formula  symmetry  system  method  remark  result
4H-SiC  P63mc  Si on C's site next to vanadium (V, which isn't a vacancy) on Si's site, 4H polytype, charge 0, spin 1/2, on the quasi-cubic site of C and the quasi-cubic site of Si, about C1 symmetry, nucleus: V with 4 C at 1.90 to 2.40 Å and 2 Si at 2.28 to 2.61 Å, part of the defect and with the most spin  HSE06 hybrid DFT  transition-metal guests' couplings missed their lab check; the orbital term is left out, and may be large  ⁵¹V HFC tensor eigenvalue with the smallest absolute value 25.1 MHz; A(⁵¹V) principal value (second largest in magnitude) 31.0 MHz; ⁵¹V HFC tensor eigenvalue with the largest absolute value -225 MHz; isotropic hyperfine coupling of vanadium-51 due to core polarisation -232 MHz
an O vacancy near the interface of amorphous Al2O3 on ZnO(11-20)  -  2.3 Å into the ZnO from interface 1, total charge 0, reaction: the O vacancy + H2 → 2 H on its cations  r2SCAN + transition-state theory with a kT/h prefactor  one path at one site in one model; more than one step, with one saddle converged; not checked against measurements  log10 of the backward rate constant in s⁻¹, including ZPE correction, at 125 °C -3.7; log10 of the backward rate constant in s⁻¹, including ZPE correction, at 400 °C 3.3